Computed values

GaS (R3m) | LDA (remark: doubtful: it includes the strain energy of another functional's geometry) | heat of formation -0.73 eV per atom [experiment: GaS (P63/mmc): formation enthalpy -209.3 kJ/mol, or -1.085 eV/atom (298 K)]
Cd3Sn2Se4Te (I4mm) | PBE (remark: doubtful: it includes the strain energy of another functional's geometry) | heat of formation -0.41 eV per atom
Hf3Ca3Ge2C2 (P-4m2) | SCAN (remark: doubtful: it includes the strain energy of another functional's geometry) | heat of formation -0.30 eV per atom
ordered Sc0.5In0.5N (C2) | PBE | heat of formation -0.73 eV per atom
Fe2HoBaO5 (Pmma) | PBE+U | heat of formation -2.60 eV per atom
Ge2SbAuO5 (P3m1) | SevenNet-0 (machine-learned potential) (remark: doubtful: it includes the strain energy of another functional's geometry) | heat of formation -0.74 eV per atom
ordered Ga0.2Al0.8As (Imm2) | LDA | heat of formation -0.43 eV per atom
Bi5AsSe3Te3 (P3m1) | PET-OMat-S (machine-learned potential) (remark: doubtful: it includes the strain energy of another functional's geometry) | heat of formation -0.15 eV per atom
La2FeAlO6 (Fm-3m) | PBE (remark: doubtful: it includes the strain energy of another functional's geometry) | heat of formation -2.80 eV per atom
Zr4S3Se3Te2 (Pm) | PBE+D3(BJ) | heat of formation -1.33 eV per atom
GaAl3O6 (R3) | LDA | heat of formation -3.11 eV per atom
Sn3CdO4 (Cm) | LDA (remark: doubtful: it includes the strain energy of another functional's geometry) | heat of formation -1.35 eV per atom
Al3VO6 (R3) | PBEsol (remark: doubtful: it includes the strain energy of another functional's geometry) | heat of formation -2.87 eV per atom
Hg6S3Se2Te (Cm) | PBE+SOC (remark: doubtful: it includes the strain energy of another functional's geometry) | heat of formation -0.28 eV per atom
Cd2SnS3 (I4/mmm) | LDA | heat of formation -0.70 eV per atom
ordered InAs0.5Sb0.5 (P3m1) | WC | heat of formation -0.11 eV per atom
B6N5As (Cm) | r2SCAN | heat of formation -0.61 eV per atom
Au3Mg (Cmmm) | PBE | heat of formation -0.40 eV per atom
HfSn3O8 (I-42m) | PBEsol | heat of formation -2.14 eV per atom
AlV3O6 (R3) | PW91 | heat of formation -2.14 eV per atom
RbH8AlN4 (P4/n) | PBEsol | heat of formation -0.59 eV per atom
GaHg2AgS4 (Pmn2_1) | SCAN | heat of formation -0.38 eV per atom
ordered Si2.5Ge0.5Sb4 (Pm) | LDA (remark: doubtful: it includes the strain energy of another functional's geometry) | heat of formation 0.43 eV per atom
HfSi3CGe3 (Pmm2) | SCAN (remark: doubtful: it includes the strain energy of another functional's geometry) | heat of formation 0.09 eV per atom
In2BAlN4 (Cm) | PET-OMat-S (machine-learned potential) | heat of formation -0.26 eV per atom
MoVS4 (P-3m1) | r2SCAN (remark: doubtful: it includes the strain energy of another functional's geometry) | heat of formation -1.01 eV per atom
ZrCo3B2 (R-3m) | PBE | heat of formation -0.58 eV per atom
Ge2ZrNbO6 (P4/mmm) | PBE (remark: doubtful: it includes the strain energy of another functional's geometry) | heat of formation -2.04 eV per atom
Ga2In2Sb3As (R3m) | PET-OMat-S (machine-learned potential) | heat of formation -0.15 eV per atom
Co2Y3Ge2 (Pbcm) | PBE | heat of formation -0.63 eV per atom
Ga3P2As (Cc) | PBE (remark: doubtful: it includes the strain energy of another functional's geometry) | heat of formation -0.39 eV per atom
MnMg2Se3 (C2/m) | PBEsol | heat of formation -0.93 eV per atom